Computed values

We ran r2SCAN meta-GGA on a Zn atom (bonded to 4 O; 3.64 Å from the defect) at an O vacancy (charge 0; the missing O was bonded to 2 Ga and 1 Zn; nearest metals Zn at 1.4 Å, Ga at 1.6 Å, Ga at 2.6 Å, Ga at 3.2 Å and Zn at 3.5 Å) in amorphous InGaZnO4 generated with a cooling rate of 3 K/ps (remark: not checked against measurements; a learned potential made the glass; with the core hole its sign may differ) and found that its initial-state contribution to the Zn 1s binding energy shift from the average over Zn atoms in the defect-free film is -0.22 eV and its initial-state chemical shift of the Zn 1s XPS binding energy from the same atom's defect-free value is -0.21 eV. When a Cl atom (in Cl5Ta; bonded to Ta; Cl-Ta 2.32 Å; one of 3 alike) of reacted TaCl5 (inserted into a surface Si-O bond) on dried a-SiO2 slab with a free OH coverage of 1.4 nm⁻² and strained Si exposed at the surface (adsorbed at a surface density of 0.69 × 10¹⁴ per cm²) is calculated with PBEsol ΔSCF on r2SCAN+rVV10 geometries (remark: not checked against measurements; one small patch, and a learned potential made the glass; the surface is metastable, as it has a lower form; other products may be lower), the Cl 2p3/2 core-electron binding energy (CEBE) shift referenced to the mean CEBE of the inequivalent Cl atoms attached to Ta in an isolated TaCl5 molecule is -1.53 eV. When cyclo[CCCHCHCHCH]* → CCHCHCHCHC* on Ru(10-15) is calculated with harmonic transition-state theory on RPBE//rev-vdW-DF2, the log10 of the forward rate constant in s⁻¹ at 200 °C is 7.0, the log10 of the forward rate constant in s⁻¹ at 300 °C is 8.2, the log10 of the forward rate constant in s⁻¹ at 400 °C is 9.0 and the log10(k_rev/s⁻¹) at 300 °C is 2.0. We ran r2SCAN+rVV10 on NH2 adsorbed on Si(110), with one H on each top Si atom (coverage 0.80 per nm², intact) (remark: not checked against measurements; at best metastable, as a reacted form is lower in r2SCAN+rVV10; a bond of the surface opens) and found that its Ead (negative values indicate attraction to the surface) is -1.39 eV. When an O atom (bonded to 1 In and 3 Zn at 1.94 to 2.08 Å) in amorphous indium gallium zinc oxide with an atomic ratio of In:Ga:Zn = 1:1:2 (quenched structure 4, no defects) is calculated with LAK on r2SCAN geometries (remark: such values missed their lab check; a learned potential made the glass), the electric quadrupole coupling constant C_Q of the O-17 nucleus is -2.14 MHz. We ran rev-vdW-DF2 on AlCl* on Mo(111) (remark: this method missed its lab check; some starts fell apart, so it may be short-lived) and found that its adsorption energy, with more negative values meaning stronger binding is -3.53 eV and its formation energy, ΔE_form, using solid Al, HCl gas and H2 gas as references is -3.14 eV. We ran r2SCAN on HSE06 geometries on Na_Hf in monoclinic hafnium oxide [P2_1/c, monoclinic] (charge -2, spin 1/2, about C1 symmetry, nucleus: Hf with 7 O at 1.98 to 2.28 Å, 4.68 Å from the atom with the most spin) (remark: this charge is never the stable one; the isotropic part lacks core polarization) and found that its isotropic hyperfine coupling constant of ¹⁷⁷Hf is 2.58 MHz and its dipolar ¹⁷⁷Hf hyperfine coupling constant T (A∥ = a_iso + 2T) is 0.37 MHz. We ran LAK on La3Tl5 [Cmcm] (r2SCAN structure, axes b < a < c) and found that its Sharvin conductance per unit area through the (001) plane is 0.243 ×10¹⁵ S/m², its Sharvin conductance per unit area through the (100) plane is 0.247 ×10¹⁵ S/m², its Sharvin conductance per unit area through the (010) plane is 0.211 ×10¹⁵ S/m², its Sharvin conductance per unit area through the (110) plane is 0.227 ×10¹⁵ S/m², its Sharvin conductance per unit area through the (101) plane is 0.241 ×10¹⁵ S/m² and its Sharvin conductance per unit area through the (011) plane is 0.238 ×10¹⁵ S/m².